Calculated properties

PBEsol on r2SCAN+rVV10 geometries gives the 8-formula-unit SrTiO<sub>3</sub> perovskite supercell with 1 Na substituted for Sr and 1 Nb for Ti (monoclinic Cm, one special quasirandom structure, stress-free, pseudocubic axes a ≤ b ≤ c) (remark: not checked against measurements) a mean Born effective charge of O along a of -3.12 e, a mean Born effective charge of O along b of -3.15 e and a mean Born effective charge of O along c of -3.15 e.

PBEsol on r2SCAN+rVV10 geometries gives LaLuO<sub>3</sub> with the perovskite structure ((111) layer biaxially strained by -2%, P21/c space group, pseudocubic axes a, b, c sorted from shortest to longest) (remark: not checked against measurements) a mean Born effective charge of O along a of -2.54 e, a mean Born effective charge of O along b of -2.72 e and a mean Born effective charge of O along c of -2.72 e.

PBEsol on r2SCAN+rVV10 geometries gives perovskite BaZrO3 with 1 Zn for Zr and 2 La for Ba in 8 formula units (lowest arrangement found, stress-free, space group P1, pseudocubic axes a ≤ b ≤ c) (remark: not checked against measurements) a mean Born effective charge of O along a of -2.83 e, a mean Born effective charge of O along b of -2.87 e and a mean Born effective charge of O along c of -2.86 e.

PBEsol on r2SCAN+rVV10 geometries gives perovskite CaTiO3 with 1 La for Ca and 1 Na for Ca in 8 formula units (lowest arrangement found, stress-free, space group Pm, pseudocubic axes a ≤ b ≤ c) (remark: not checked against measurements) a mean Born effective charge of O along a of -3.14 e, a mean Born effective charge of O along b of -3.07 e and a mean Born effective charge of O along c of -3.07 e.